r2SCAN gives tetragonal Zr2Hg intermetallic (I4/mmm, No. 139) a density of 9.59 g/cm³, an energy above competing phases of 35 meV/atom, a cohesive energy of 4.13 eV/atom and a states at Fermi level of 0.96 per eV per atom.
r2SCAN gives tetragonal europium iridium silicide (EuIrSi3) (I4mm, No. 107) a density of 8.09 g/cm³, an energy above competing phases of -49 meV/atom, a cohesive energy of 5.43 eV/atom and a states at Fermi level of 0.45 per eV per atom.
r2SCAN gives NbMo4 (R-3m) a density of 9.87 g/cm³, an energy above competing phases of 2 meV/atom, a cohesive energy of 5.86 eV/atom and a states at Fermi level of 0.47 per eV per atom.
r2SCAN+rVV10 predicts that orthorhombic Rb2GeP2 (Ibam, No. 72) has a density of 3.34 g/cm³, an energy above competing phases of -35 meV/atom and a cohesive energy of 3.06 eV/atom.
r2SCAN predicts that monoclinic Er3Ni2Ga4 intermetallic (C2/m, No. 12) has a density of 9.16 g/cm³, an energy above competing phases of 10 meV/atom and a states at Fermi level of 0.53 per eV per atom.
r2SCAN predicts that orthorhombic Y2TeO6 (P2_12_12_1, No. 19) has a density of 5.61 g/cm³, an energy above competing phases of -120 meV/atom and a cohesive energy of 5.85 eV/atom.
r2SCAN gives orthorhombic Ca2Pd2Bi intermetallic (Fdd2, No. 43) a density of 6.97 g/cm³, an energy above competing phases of 108 meV/atom, a cohesive energy of 3.66 eV/atom and a states at Fermi level of 0.63 per eV per atom.
r2SCAN+rVV10 predicts that orthorhombic LiSr3Al intermetallic (Cmcm, No. 63) has a density of 2.65 g/cm³, an energy above competing phases of 35 meV/atom, a cohesive energy of 2.31 eV/atom and a states at Fermi level of 0.79 per eV per atom.
r2SCAN gives tetragonal MgZr8 intermetallic (I4/mmm, No. 139) a density of 6.01 g/cm³, an energy above competing phases of 58 meV/atom, a cohesive energy of 5.20 eV/atom and a states at Fermi level of 0.99 per eV per atom.
PBEsol gives monoclinic Sc5Rh intermetallic (C2/m, No. 12) a density of 4.28 g/cm³, an energy above competing phases of 55 meV/atom and a states at Fermi level of 1.34 per eV per atom.
r2SCAN gives triclinic zirconium carbide (Zr5C4) (P-1, No. 2) a density of 6.37 g/cm³, an energy above competing phases of 1 meV/atom, a cohesive energy of 7.49 eV/atom and a states at Fermi level of 0.30 per eV per atom.
r2SCAN+U predicts that LiNiAsO4 (Imma) has a density of 5.03 g/cm³ and an energy above competing phases of 2 meV/atom.
r2SCAN gives ScFeSi (Pnma) a density of 4.64 g/cm³, an energy above competing phases of -5 meV/atom, a cohesive energy of 5.06 eV/atom and a states at Fermi level of 0.41 per eV per atom.
r2SCAN gives orthorhombic titanium iron arsenide (TiFeAs) (Pnma, No. 62) a density of 7.00 g/cm³, an energy above competing phases of 38 meV/atom, a cohesive energy of 4.74 eV/atom and a states at Fermi level of 0.50 per eV per atom.
r2SCAN predicts that tetragonal ordered Mg0.25Hg0.5Cd0.25S (I-42m, No. 121) has a density of 5.54 g/cm³, an energy above competing phases of 29 meV/atom and a cohesive energy of 2.65 eV/atom.
r2SCAN+U gives monoclinic cobalt(IV) oxide (C2/m, No. 12) a density of 4.81 g/cm³ and an energy above competing phases of 159 meV/atom.
r2SCAN gives hexagonal zirconium nickel phosphide (Zr2Ni12P7) (P-6, No. 174) a density of 7.43 g/cm³, an energy above competing phases of 2 meV/atom, a cohesive energy of 5.10 eV/atom and a states at Fermi level of 0.35 per eV per atom.
PBEsol predicts that cubic ScTi2W intermetallic (Fm-3m, No. 225) has a density of 7.90 g/cm³, an energy above competing phases of 163 meV/atom and a states at Fermi level of 1.82 per eV per atom.
PBEsol gives AcMgPb (I4/mmm) a density of 8.12 g/cm³, an energy above competing phases of -24 meV/atom and a states at Fermi level of 0.64 per eV per atom.
r2SCAN gives Zn2SeS (R3m) a density of 4.75 g/cm³, an energy above competing phases of 13 meV/atom and a cohesive energy of 3.01 eV/atom.
r2SCAN+rVV10 predicts that monoclinic ordered Ba0.5Sr0.5O2 (C2/m, No. 12) has a density of 5.27 g/cm³, an energy above competing phases of 34 meV/atom and a cohesive energy of 4.70 eV/atom.
r2SCAN gives HoFeO3 (Pnma) a density of 8.05 g/cm³ and an energy above competing phases of -4 meV/atom. Experiment gives it a density of 7.956 g/cm³ (single crystal, X-ray density, X-ray diffraction).
rev-vdW-DF2 predicts that monoclinic zirconium trisulphide (P2_1/m, No. 11) has a density of 3.75 g/cm³ and an energy above competing phases of -102 meV/atom. In experiments on it, the density is 3.66 g/cm³ (monoclinic, 298 K).
r2SCAN gives Heusler Ru2FeSn a density of 10.58 g/cm³, an energy above competing phases of -41 meV/atom, a cohesive energy of 5.23 eV/atom and a states at Fermi level of 0.47 per eV per atom.
r2SCAN predicts that tetragonal ordered Cd0.2Zn0.8Se (I-4, No. 82) has a density of 5.36 g/cm³, an energy above competing phases of 5 meV/atom and a cohesive energy of 2.79 eV/atom.
PBEsol gives Ti10Ga3Sb3 (Fmm2) a density of 6.50 g/cm³, an energy above competing phases of -2 meV/atom and a states at Fermi level of 0.75 per eV per atom.
r2SCAN+rVV10 gives tetragonal actinium tin telluride (Ac2SnTe) (I4_1/amd, No. 141) a density of 7.48 g/cm³, an energy above competing phases of -16 meV/atom, a cohesive energy of 4.82 eV/atom and a states at Fermi level of 0.14 per eV per atom.
r2SCAN predicts that tetragonal potassium indium telluride (KInTe2) (I4/mcm, No. 140) has a density of 4.83 g/cm³, an energy above competing phases of -74 meV/atom and a cohesive energy of 2.84 eV/atom.
r2SCAN+rVV10 predicts that tetragonal KAg2AsO4 (I-42m, No. 121) has a density of 5.47 g/cm³, an energy above competing phases of -15 meV/atom and a cohesive energy of 3.89 eV/atom.
r2SCAN predicts that monoclinic InB3O6 (C2, No. 5) has a density of 3.37 g/cm³, an energy above competing phases of 43 meV/atom and a cohesive energy of 6.17 eV/atom.
r2SCAN+rVV10 gives orthorhombic sodium magnesium telluride (Na2MgTe2) (Ibam, No. 72) a density of 3.53 g/cm³, an energy above competing phases of 15 meV/atom and a cohesive energy of 2.89 eV/atom.
r2SCAN predicts that tetragonal lanthanum palladium antimonide (LaPd2Sb2) (P4/nmm, No. 129) has a density of 8.60 g/cm³, an energy above competing phases of -16 meV/atom, a cohesive energy of 4.40 eV/atom and a states at Fermi level of 0.35 per eV per atom.